First-principles data

Task: estimate the r2SCAN result for Cs2MnS2 (Ibam, No. 72).
Answer: maximum local magnetic moment 4.11 μB, saturation magnetic polarisation Js 0.00 T and FM stabilisation energy against the most favourable competing order -148 meV per magnetic atom

Q: What does r²SCAN+rVV10 give for Ga2VO4 (Imma, No. 74)?
A: The maximum local magnetic moment is 2.06 μB, the saturation magnetic polarisation Js is 0.00 T and the FM stabilisation energy against the most favourable competing order is -121 meV per magnetic atom.

Task: estimate the r²SCAN+rVV10 result for CaMnSe2 (R-3m, No. 166).
Answer: maximum local magnetic moment 4.47 μB, saturation magnetic polarisation Js 0.00 T and FM stabilisation energy against the most favourable competing order -6 meV per magnetic atom

Task: estimate the r²SCAN+U result for K4MnF6 (R-3c, No. 167) (remark: the magnetic order is undecided).
Answer: maximum local magnetic moment 4.26 μB, saturation magnetic polarisation Js 0.31 T and FM stabilisation energy against the most favourable competing order 0.0 meV per magnetic atom

Task: estimate the r2SCAN result for La4CoSi5O18 (Pm, No. 6) (remark: the magnetic order is undecided).
Answer: maximum local magnetic moment 2.98 μB, saturation magnetic polarisation Js 0.14 T and FM stabilisation energy against the most favourable competing order -1 meV per magnetic atom

Q: What does r2SCAN give for ZrTaCo4 (F-43m, No. 216)?
A: The maximum local magnetic moment is 1.44 μB, the saturation magnetic polarisation Js is 0.72 T, the abs(P(EF)) is 45 % and the FM stabilisation energy against the most favourable competing order is 28 meV per magnetic atom.

Q: What does HSE06 give for Ba2MnRuO6 (C2/m, No. 12)?
A: The maximum local magnetic moment is 3.25 μB, the saturation magnetic polarisation Js is 0.00 T and the FM stabilisation energy against the most favourable competing order is -120 meV per magnetic atom.

Task: estimate the r²SCAN+rVV10 result for Nb3Au (Pm-3n, No. 223) (remark: the magnetic order is undecided).
Answer: maximum local magnetic moment 0.12 μB, saturation magnetic polarisation Js 0.10 T, abs(P(EF)) 11 % and FM stabilisation energy against the most favourable competing order 1 meV per magnetic atom